Calculated properties

HSE06 run on Mo2 Pb2 Se10 V1 (No. 164), keeping the Sn₂VMo₂Se₁₀ lattice (remark: doubtful: the cells may be in different spin or electronic states, so their differences needn't come from the stated change) finished: maximum local spin moment = 1.481 Bohr magnetons
LDA run on C1 O2 (No. 167), under 0.5 GPa pressure finished: electron effective mass = 0.73 m₀
PBEsol run on Bi1 Na2 Te4 Y1 (No. 10) (remark: doubtful) finished: directional harmonic mean hole mass ⟨1/m_h*⟩⁻¹ = 0.355 m₀
HSEsol run on Li9 N1 Te3 (No. 221) finished: theoretical band-gap energy = 2.61 eV
rVV10 run on C₂H₁₂N₁₂O₄ (No. 15), under 4 GPa pressure finished: electron effective mass = 9.03 m₀
RPA@r²SCAN run on Mo1 Ni2 Zn1 (No. 123) finished: formation energy per atom = -0.13 eV per atom
r2SCAN run on In3 Rh4 Y2 (No. 164) finished: electronic DOS in a window of about ±0.2 eV centered on the Fermi energy = 0.274 states/eV per atom
PBEsol run on Cs3 Fr1 H4 O4 (No. 1), P1-type order, 40% pairs of dissimilar atoms finished: cell volume per atom = 17.8 Å^3/atom